Relaxed structures from a DFT study of Be on Ga's site at the threading screw (c-type) dislocation in GaN (P63mc)

They can include metastable forms and reference structures, such as a clean host or a free molecule. Learned potentials proposed many of the starting structures, and made any amorphous part.

The defect in the dipole's cell (BeGa335N336, charge +1), relaxed in r2SCAN:
672
Lattice="17.5781 -19.2567 2.5678 20.6375 19.2567 -2.5087 0 0 10.3674" pbc="T T T"
N 15.38 13.292 -1.401
N 16.97 10.528 -1.346
N 23.315 10.561 -1.303
N 24.89 13.333 -1.29
N 20.142 10.549 -1.247
N 18.542 13.312 -1.193
N 21.716 13.325 -1.161
N 23.279 16.098 -0.988
Ga 13.754 8.688 -0.925
Ga 26.53 8.731 -0.882
N 20.101 16.088 -0.947
Ga 15.349 11.441 -0.809
Ga 15.352 5.943 -0.666
Ga 24.942 5.985 -0.676
Ga 16.948 8.695 -0.691
Ga 23.338 8.726 -0.668
Ga 24.925 11.48 -0.73
Ga 20.143 8.713 -0.603
Ga 18.538 11.456 -0.624
Ga 21.732 11.47 -0.599
Ga 16.932 14.207 -0.579
Ga 18.553 5.958 -0.517
Ga 21.749 5.974 -0.518
Ga 20.122 14.214 -0.462
Ga 23.315 14.226 -0.508
Ga 23.355 3.24 -0.354
Ga 16.966 3.21 -0.335
Ga 20.164 3.221 -0.287
N 4.228 3.237 -0.243
Ga 18.507 16.963 -0.243
Ga 21.691 16.969 -0.222
Ga 12.198 0.465 0.016
Ga 15.392 0.468 -0.014
Ga 18.583 0.471 -0.004
Ga 21.767 0.482 0
N 7.484 3.225 0.062
N 32.646 3.231 0.147
N 9.257 0.389 0.236
Ga 2.607 2.289 0.24
Ga 23.394 -2.267 0.371
Ga 5.812 2.286 0.359
Ga 34.339 2.289 0.436
N 28.275 -3.16 0.472
Ga 13.827 -2.277 0.48
N 9.048 5.942 0.5
N 31.229 6.018 0.512
Ga 26.59 -2.252 0.613
N 29.697 3.267 0.729
N 10.619 8.694 0.689
Ga 24.983 -5.024 0.774
N 8.942 -3.136 0.779
N 10.735 3.208 0.806
N 29.653 8.753 0.752
N 7.425 -5.916 0.923
Ga 12.242 -5.013 0.911
Ga 10.631 -2.239 0.937
Ga 9.043 2.384 0.872
Ga 7.387 5.027 0.874
Ga 32.87 5.066 0.895
N 28.055 5.993 0.938
N 12.224 5.937 0.966
N 13.796 8.689 1.03
Ga 26.567 -7.795 1.074
N 31.382 -3.178 1.132
Be 31.236 2.886 1.097
Ga 8.983 7.77 1.146
N 26.484 8.744 1.073
N 15.392 11.435 1.145
Ga 10.649 -7.757 1.151
Ga 28.159 -5.012 1.178
N 24.896 11.503 1.225
N 5.804 -3.157 1.318
N 26.56 3.163 1.336
Ga 29.702 5.099 1.349
N 15.38 5.914 1.291
N 24.922 5.95 1.28
N 16.97 8.681 1.263
N 23.321 8.719 1.287
N 18.554 11.462 1.329
Ga 29.74 -7.805 1.436
Ga 9.059 -4.975 1.366
N 13.806 3.133 1.431
Ga 10.582 5.019 1.387
N 18.564 5.927 1.438
N 21.747 5.942 1.437
N 20.146 8.702 1.351
N 21.726 11.48 1.355
N 16.972 14.225 1.374
N 23.301 14.257 1.446
Ga 7.476 -7.76 1.504
N 34.507 -3.167 1.513
Ga 12.165 7.778 1.529
N 20.132 14.239 1.492
Ga 29.781 -2.214 1.563
N 28.405 0.371 1.598
N 16.986 3.162 1.622
N 23.371 3.175 1.603
Ga 28.113 7.829 1.559
Ga 13.76 10.525 1.637
Ga 31.331 -5.053 1.673
N 7.155 -0.365 1.668
N 20.176 3.174 1.669
Ga 26.52 10.579 1.721
N 18.538 16.999 1.711
N 21.701 17.006 1.733
Ga 5.87 -5.024 1.787
N 4.148 -0.386 1.811
Ga 28.243 2.347 1.831
Ga 26.55 5.059 1.823
Ga 15.353 7.775 1.831
Ga 24.938 7.812 1.85
Ga 15.371 13.247 1.83
Ga 7.388 -2.248 1.891
N 1 -0.404 1.86
N 32.85 -0.355 1.861
N 36.039 -0.402 1.925
N 15.421 0.395 1.942
N 25.009 0.406 1.917
Ga 13.757 5.023 1.861
Ga 16.955 10.52 1.884
Ga 23.335 10.561 1.926
Ga 24.922 13.326 1.938
N 29.629 -0.247 2.01
N 12.251 0.291 1.971
N 18.602 0.418 1.952
N 21.796 0.423 1.956
Ga 12.232 2.221 2.049
Ga 18.552 7.786 1.99
Ga 21.746 7.802 1.997
Ga 20.143 10.544 1.983
Ga 18.541 13.284 2.035
Ga 32.905 -2.279 2.148
Ga 16.959 5.038 2.089
Ga 23.354 5.057 2.077
Ga 21.729 13.303 2.067
Ga 4.237 -2.275 2.191
N 2.603 2.353 2.197
Ga 20.158 5.048 2.154
Ga 23.311 16.062 2.239
N 15.324 -16.037 2.343
N 18.574 -16.026 2.266
N 17.023 -2.333 2.274
N 20.217 -2.325 2.253
N 23.422 -2.326 2.328
Ga 8.798 0.346 2.313
Ga 15.389 2.288 2.31
Ga 24.984 2.315 2.265
N 5.794 2.381 2.308
Ga 20.118 16.044 2.281
N 13.839 -2.356 2.431
Ga 18.578 2.3 2.387
Ga 21.775 2.308 2.383
N 34.422 2.358 2.388
N 16.985 -13.292 2.521
N 20.199 -13.288 2.519
N 18.617 -5.068 2.482
N 21.815 -5.065 2.527
N 18.603 -10.549 2.614
N 17.012 -7.807 2.634
N 20.212 -7.808 2.616
N 15.422 -5.072 2.585
N 26.654 -2.35 2.584
Ga 2.584 0.464 2.595
Ga 5.704 0.475 2.589
Ga 31.373 0.67 2.582
N 13.785 -13.271 2.683
N 23.417 -13.295 2.694
N 21.81 -10.55 2.686
N 15.402 -10.542 2.698
N 25.012 -5.058 2.728
Ga 13.849 -0.455 2.748
Ga 17.013 -0.45 2.693
Ga 26.548 -0.455 2.748
Ga 20.192 -0.445 2.691
Ga 23.378 -0.438 2.711
Ga 34.466 0.454 2.698
Ga 37.635 0.457 2.676
N 31.231 2.55 2.704
Ga 16.967 -16.97 2.819
N 13.815 -7.802 2.803
N 23.413 -7.806 2.751
N 8.96 2.271 2.831
N 7.417 5.056 2.828
N 25.013 -10.559 2.914
N 12.203 -10.514 2.929
N 12.232 -5.08 2.863
N 10.677 -2.412 2.897
N 32.853 5.117 2.854
N 26.602 -7.808 3.029
Ga 18.619 -3.199 2.972
Ga 21.803 -3.194 3.004
Ga 4.189 3.211 2.983
Ga 18.592 -14.223 3.073
N 10.608 -7.756 3.108
N 28.204 -5.068 3.134
Ga 15.446 -3.203 3.065
Ga 10.718 -0.527 3.102
N 9.029 7.76 3.104
Ga 15.4 -14.227 3.153
Ga 21.782 -14.223 3.153
Ga 20.195 -11.469 3.246
Ga 17.028 -5.956 3.204
Ga 20.207 -5.953 3.178
Ga 24.995 -3.183 3.175
Ga 17.01 -11.47 3.251
Ga 18.611 -8.712 3.26
Ga 21.793 -8.712 3.321
Ga 23.388 -5.951 3.303
N 9.006 -4.98 3.327
Ga 7.369 3.176 3.275
Ga 32.902 3.246 3.296
N 10.627 4.968 3.349
N 29.634 5.071 3.311
Ga 23.379 -11.474 3.403
Ga 13.828 -11.45 3.411
Ga 15.431 -8.709 3.351
N 29.786 -7.808 3.393
Ga 13.854 -5.961 3.388
Ga 12.301 -3.231 3.364
Ga 24.971 -8.722 3.532
N 7.428 -7.741 3.462
N 29.925 -2.462 3.492
N 12.206 7.746 3.487
N 28.069 7.81 3.516
Ga 12.241 -8.683 3.583
Ga 26.556 -5.965 3.593
N 31.413 -5.09 3.622
N 13.793 10.519 3.593
Ga 10.653 -11.426 3.709
Ga 10.653 -5.919 3.732
N 5.837 -4.972 3.745
Ga 28.196 -3.245 3.694
Ga 8.976 5.917 3.724
Ga 31.298 5.977 3.741
N 26.486 10.574 3.677
N 28.01 2.236 3.782
N 13.802 4.983 3.818
N 26.484 5.034 3.779
N 15.383 7.758 3.786
N 24.905 7.8 3.804
N 16.969 10.529 3.837
N 15.376 13.293 3.782
Ga 9.061 -8.673 3.913
Ga 28.15 -8.726 3.861
N 7.421 -2.165 3.85
Ga 29.683 3.242 3.907
N 18.561 7.775 3.943
N 21.734 7.791 3.95
Ga 10.572 8.685 3.916
N 20.141 10.549 3.936
N 23.314 10.562 3.881
N 24.889 13.335 3.895
Ga 29.751 -5.983 4.022
Ga 9.073 -3.155 3.983
N 12.244 2.179 3.994
Ga 10.564 3.135 3.998
N 16.977 5.009 4.043
N 23.322 5.035 4.03
Ga 29.702 8.74 3.979
N 18.542 13.309 3.989
N 21.715 13.326 4.023
N 32.982 -2.261 4.092
N 4.243 -2.228 4.147
Ga 29.791 -0.66 4.114
N 20.153 5.024 4.107
Ga 7.472 -5.917 4.151
N 24.904 2.276 4.218
Ga 12.156 5.924 4.192
Ga 28.117 5.992 4.182
N 20.1 16.087 4.238
N 23.278 16.099 4.196
N 15.392 2.248 4.264
N 18.573 2.265 4.342
N 21.749 2.274 4.337
Ga 13.753 8.687 4.259
Ga 26.523 8.74 4.304
Ga 31.398 -3.313 4.381
Ga 15.348 11.441 4.374
Ga 5.886 -3.168 4.543
N 2.629 0.503 4.549
N 5.837 0.536 4.522
Ga 15.351 5.943 4.517
Ga 24.935 5.985 4.507
Ga 16.947 8.696 4.492
Ga 23.335 8.728 4.516
Ga 24.922 11.484 4.455
N 16.985 -0.487 4.648
N 20.169 -0.481 4.645
N 31.327 0.462 4.597
N 37.656 0.494 4.632
Ga 26.539 3.244 4.56
Ga 20.142 8.714 4.581
Ga 18.538 11.455 4.559
Ga 21.731 11.471 4.585
Ga 16.932 14.201 4.604
Ga 34.522 -3.232 4.737
N 13.778 -0.502 4.705
N 23.327 -0.48 4.663
N 26.413 -0.484 4.693
N 34.488 0.492 4.654
Ga 13.749 3.197 4.653
Ga 18.551 5.959 4.667
Ga 21.744 5.976 4.666
Ga 20.121 14.214 4.722
Ga 23.313 14.227 4.676
N 16.985 -16.912 4.775
Ga 16.963 3.211 4.848
Ga 23.344 3.242 4.827
N 18.603 -3.223 4.927
Ga 7.496 -0.401 4.907
Ga 28.022 0.51 4.892
N 4.237 3.238 4.94
Ga 20.157 3.224 4.896
Ga 18.501 16.958 4.945
N 18.594 -14.174 5.027
N 15.395 -3.224 5.021
N 21.806 -3.224 4.96
Ga 4.244 -0.446 5.044
Ga 21.689 16.969 4.963
N 15.395 -14.174 5.109
N 21.792 -14.168 5.106
N 20.212 -5.964 5.133
N 25.009 -3.228 5.133
Ga 1.041 -0.458 5.089
Ga 32.886 -0.491 5.053
N 10.459 -0.398 5.085
N 17.002 -11.439 5.204
N 20.203 -11.44 5.199
N 18.608 -8.702 5.213
N 17.006 -5.961 5.159
Ga 36.073 -0.472 5.156
Ga 12.197 0.465 5.2
Ga 15.389 0.469 5.17
Ga 18.575 0.472 5.18
Ga 21.746 0.483 5.183
Ga 24.884 0.517 5.157
N 7.487 3.225 5.246
N 32.825 3.232 5.245
N 15.405 -8.694 5.305
N 21.812 -8.708 5.275
N 13.796 -5.951 5.344
N 23.416 -5.97 5.259
N 12.165 -3.196 5.327
N 23.406 -11.455 5.357
N 13.805 -11.423 5.365
N 9.258 0.388 5.42
Ga 2.62 2.289 5.425
Ga 18.587 -16.049 5.491
N 12.198 -8.684 5.539
N 25.01 -8.729 5.488
Ga 17.01 -2.28 5.503
Ga 20.195 -2.278 5.48
Ga 5.817 2.286 5.543
Ga 15.406 -16.053 5.558
N 26.608 -5.978 5.551
N 28.217 -3.21 5.646
Ga 23.377 -2.269 5.552
Ga 34.461 2.266 5.613
Ga 17.006 -13.298 5.749
Ga 20.186 -13.297 5.748
N 10.608 -11.437 5.665
N 10.587 -5.921 5.691
Ga 18.611 -5.032 5.712
Ga 13.825 -2.277 5.664
N 9.049 5.94 5.684
N 31.243 5.973 5.699
Ga 18.604 -10.543 5.844
N 28.196 -8.738 5.819
Ga 20.202 -7.789 5.846
Ga 15.427 -5.03 5.816
Ga 21.795 -5.033 5.755
Ga 26.545 -2.265 5.78
Ga 13.839 -13.275 5.918
Ga 23.37 -13.308 5.92
Ga 15.426 -10.533 5.93
Ga 21.788 -10.548 5.915
N 9.017 -8.682 5.869
Ga 17.019 -7.784 5.865
Ga 31.289 2.251 5.865
N 29.611 3.21 5.859
N 10.618 8.69 5.872
N 29.66 8.741 5.935
Ga 13.834 -7.777 6.035
Ga 23.385 -7.796 5.979
N 29.788 -5.968 5.979
Ga 24.971 -5.035 5.957
N 8.941 -3.135 5.963
N 10.736 3.207 5.99
Ga 24.973 -10.567 6.141
N 7.424 -5.913 6.108
Ga 12.242 -5.012 6.095
Ga 10.631 -2.238 6.121
Ga 9.045 2.383 6.056
Ga 7.388 5.026 6.058
Ga 32.882 5.027 6.091
N 12.224 5.935 6.149
N 28.084 5.966 6.137
Ga 12.242 -10.523 6.159
N 13.795 8.685 6.214
Ga 10.649 -7.754 6.335
Ga 26.56 -7.807 6.255
N 31.361 -3.173 6.313
Ga 8.982 7.767 6.33
N 26.492 8.735 6.259
N 15.392 11.427 6.327
Ga 28.134 -5.048 6.354
N 16.971 8.679 6.447
N 24.899 11.501 6.41
N 5.803 -3.155 6.502
N 26.533 3.167 6.527
Ga 29.733 5.03 6.54
N 15.379 5.913 6.474
N 24.92 5.953 6.462
N 20.147 8.702 6.535
N 23.322 8.72 6.471
N 18.556 11.458 6.513
N 21.726 11.481 6.539
Ga 29.739 -7.81 6.62
Ga 9.058 -4.973 6.551
N 13.805 3.133 6.615
Ga 10.582 5.018 6.571
N 18.564 5.927 6.622
N 21.745 5.944 6.621
N 16.973 14.212 6.557
N 23.301 14.258 6.631
Ga 7.474 -7.757 6.689
N 34.508 -3.178 6.692
Ga 29.67 -2.285 6.657
Ga 12.165 7.775 6.713
Ga 28.123 7.813 6.743
N 20.13 14.241 6.676
N 16.983 3.162 6.806
N 23.356 3.181 6.786
Ga 13.759 10.52 6.821
Ga 31.322 -5.053 6.854
N 7.154 -0.363 6.853
N 28.175 0.383 6.877
N 20.17 3.176 6.853
Ga 26.523 10.573 6.905
N 18.522 17.001 6.899
N 21.694 17.008 6.917
Ga 5.869 -5.022 6.971
N 1 -0.404 7.046
N 4.148 -0.385 6.995
N 32.855 -0.389 7.026
Ga 28.186 2.332 7.033
Ga 13.757 5.022 7.045
Ga 26.548 5.06 6.998
Ga 15.353 7.774 7.015
Ga 24.939 7.813 7.033
Ga 15.373 13.237 7.013
Ga 7.387 -2.246 7.076
N 36.037 -0.407 7.117
N 15.418 0.395 7.126
N 18.596 0.418 7.136
N 21.78 0.425 7.142
N 24.963 0.417 7.118
Ga 16.956 10.517 7.068
Ga 23.335 10.562 7.11
Ga 24.923 13.325 7.122
N 29.4 -0.32 7.247
N 12.25 0.291 7.156
Ga 12.232 2.221 7.233
Ga 18.553 7.785 7.174
Ga 21.747 7.803 7.181
Ga 20.144 10.543 7.167
Ga 18.543 13.28 7.219
Ga 32.897 -2.305 7.318
Ga 16.959 5.037 7.273
Ga 20.157 5.049 7.338
Ga 23.352 5.061 7.261
Ga 21.728 13.305 7.251
N 18.596 -16.022 7.448
Ga 4.236 -2.274 7.375
N 20.211 -2.325 7.437
Ga 24.962 2.322 7.449
N 2.602 2.354 7.382
Ga 23.306 16.064 7.422
N 15.386 -16.025 7.518
N 17.02 -2.334 7.458
N 23.408 -2.325 7.511
Ga 8.797 0.347 7.498
Ga 15.388 2.287 7.494
N 5.794 2.382 7.493
Ga 20.109 16.049 7.464
N 13.837 -2.357 7.615
Ga 18.575 2.3 7.571
Ga 21.767 2.309 7.567
N 34.413 2.346 7.579
N 16.995 -13.286 7.704
N 20.204 -13.286 7.703
N 18.614 -5.068 7.666
N 21.81 -5.065 7.71
N 18.605 -10.547 7.797
N 17.011 -7.808 7.819
N 20.211 -7.808 7.8
N 15.42 -5.074 7.769
N 26.623 -2.343 7.76
Ga 2.582 0.464 7.781
Ga 5.703 0.476 7.774
N 13.791 -13.281 7.875
N 23.418 -13.297 7.877
N 21.811 -10.55 7.869
N 15.403 -10.544 7.884
N 23.41 -7.808 7.935
N 25.003 -5.059 7.914
Ga 13.847 -0.456 7.933
Ga 17.01 -0.451 7.877
Ga 20.186 -0.445 7.876
Ga 23.364 -0.436 7.894
Ga 26.543 -0.43 7.877
Ga 34.449 0.443 7.886
Ga 31.34 0.479 7.856
Ga 37.63 0.455 7.863
N 31.244 2.353 7.877
Ga 17.004 -16.972 8.005
N 13.813 -7.806 7.988
N 12.231 -5.082 8.047
N 8.961 2.271 8.016
N 7.418 5.058 8.012
N 32.844 5.061 8.048
N 25.011 -10.565 8.097
N 12.203 -10.525 8.114
N 10.676 -2.413 8.082
N 26.592 -7.825 8.211
Ga 15.444 -3.205 8.249
Ga 18.615 -3.2 8.156
Ga 21.797 -3.194 8.188
Ga 4.189 3.212 8.167
Ga 15.416 -14.223 8.339
Ga 18.6 -14.221 8.257
Ga 21.785 -14.224 8.337
N 10.609 -7.76 8.292
N 28.172 -5.118 8.312
Ga 10.718 -0.528 8.287
N 9.03 7.761 8.288
Ga 17.013 -11.468 8.435
Ga 20.196 -11.468 8.43
Ga 18.61 -8.712 8.444
Ga 17.026 -5.957 8.389
Ga 20.204 -5.954 8.362
Ga 24.981 -3.179 8.355
Ga 15.43 -8.712 8.535
Ga 21.791 -8.713 8.506
Ga 23.381 -5.952 8.487
N 9.006 -4.982 8.511
Ga 12.3 -3.232 8.548
Ga 7.369 3.177 8.459
Ga 32.837 3.189 8.526
N 10.627 4.968 8.533
N 29.669 4.999 8.498
Ga 13.829 -11.458 8.595
Ga 23.377 -11.477 8.587
N 29.783 -7.819 8.576
N 7.432 -7.746 8.646
Ga 13.852 -5.964 8.572
N 29.857 -2.631 8.588
Ga 24.964 -8.731 8.718
N 12.206 7.746 8.672
N 28.081 7.792 8.698
Ga 12.239 -8.691 8.767
Ga 26.532 -5.99 8.783
N 31.409 -5.117 8.802
N 13.793 10.52 8.777
Ga 10.656 -11.452 8.888
Ga 10.652 -5.922 8.916
N 5.838 -4.973 8.929
Ga 28.115 -3.309 8.869
Ga 8.977 5.919 8.908
Ga 31.297 5.965 8.923
N 26.49 10.566 8.86
Ga 28.146 -8.733 9.045
N 7.419 -2.165 9.035
N 28.074 2.274 9.001
N 13.802 4.983 9.002
N 26.492 5.033 8.954
N 15.383 7.758 8.97
N 24.909 7.797 8.988
Ga 9.063 -8.682 9.096
N 18.562 7.774 9.127
N 21.736 7.79 9.134
Ga 10.572 8.688 9.1
Ga 29.742 -5.997 9.205
Ga 9.072 -3.157 9.167
Ga 29.714 -0.893 9.168
N 12.245 2.18 9.178
Ga 10.565 3.136 9.183
Ga 29.802 3.171 9.173
N 16.979 5.008 9.227
N 23.329 5.033 9.215
Ga 29.707 8.733 9.163
Ga 7.473 -5.92 9.335
N 32.969 -2.308 9.262
N 4.24 -2.228 9.331
N 20.157 5.022 9.291
Ga 28.138 5.965 9.349
N 15.394 2.247 9.448
N 24.928 2.281 9.404
Ga 12.157 5.924 9.376
N 18.578 2.264 9.526
N 21.76 2.273 9.522
Ga 31.385 -3.346 9.562
Ga 5.884 -3.169 9.727
N 31.138 0.11 9.729
N 2.616 0.503 9.734
N 5.832 0.536 9.707
N 16.991 -0.486 9.832
N 20.185 -0.48 9.831
N 34.394 0.486 9.84
N 37.623 0.494 9.817
Ga 13.751 3.197 9.837
Ga 26.548 3.266 9.75
Ga 34.512 -3.245 9.92
N 13.781 -0.502 9.889
N 23.365 -0.477 9.85
N 26.528 -0.448 9.852
N 16.982 -16.914 9.963
N 18.609 -3.222 10.112
N 21.819 -3.22 10.145
Ga 7.493 -0.4 10.091
Ga 28.047 0.649 10.054
N 18.594 -14.175 10.212
N 15.397 -3.225 10.205
Ga 4.236 -0.445 10.228
N 15.396 -14.183 10.294
N 21.793 -14.167 10.291
N 17.008 -5.962 10.343
N 20.216 -5.962 10.317
N 25.042 -3.207 10.32
Ga 1.022 -0.454 10.272
Ga 32.816 -0.541 10.269
Ga 36.024 -0.461 10.335
N 10.459 -0.397 10.269
Ga 24.931 0.516 10.323
N 17.001 -11.442 10.389
N 20.204 -11.439 10.383
N 18.609 -8.702 10.398
N 23.425 -5.962 10.444
N 23.407 -11.452 10.541
N 13.8 -11.439 10.549
N 15.403 -8.699 10.489
N 21.815 -8.705 10.46
N 13.797 -5.953 10.528
N 12.167 -3.197 10.511
Ga 18.582 -16.05 10.677
N 12.199 -8.689 10.723
N 25.015 -8.722 10.674
N 26.624 -5.96 10.742
Ga 17.013 -2.28 10.687
Ga 20.203 -2.278 10.665
Ga 15.39 -16.061 10.752
N 10.611 -11.451 10.843
Ga 17.004 -13.301 10.934
Ga 20.186 -13.297 10.932
N 10.588 -5.923 10.875
Ga 18.613 -5.032 10.896
Ga 21.8 -5.031 10.94
Ga 18.604 -10.543 11.028
N 28.198 -8.736 11.002
Ga 17.018 -7.786 11.049
Ga 20.203 -7.788 11.03
Ga 15.428 -5.031 10.999
Ga 13.83 -13.297 11.095
Ga 23.371 -13.306 11.104
Ga 15.422 -10.54 11.113
Ga 21.789 -10.546 11.099
N 9.02 -8.689 11.052
Ga 13.834 -7.78 11.218
Ga 23.389 -7.791 11.164
N 29.793 -5.963 11.162
Ga 24.976 -10.562 11.326
Ga 12.241 -10.529 11.341
